First-principles data

r2SCAN+rVV10 shifted to the HSE06 gap run on C11H14N2O4S (space group P21) finished: energy at which direct absorption first reaches 1 per micrometre = 4.23 eV, computed E_onset − E_g = 0.18 eV, energy at which direct absorption first reaches 10 per micrometre = 4.27 eV, optical absorption coefficient for vertical transitions at a wavelength of 589 nm = 0.00 per μm, η_max of an ideal 0.5 μm thick solar cell (direct transitions only) = 0.0 %